First-principles data

Within DFT-PBEsol, infinite-layer YNiO<sub>2</sub> is found to have a formation energy from the elements of -2.2 eV per atom.
Ga<sub>7</sub>P<sub>2</sub>N<sub>4</sub>Sb (R3m, No. 160) was studied in DFT-HSE06 (remark: doubtful: it includes the strain energy of another functional's geometry), where its formation energy from the elements equals -0.2 eV per atom.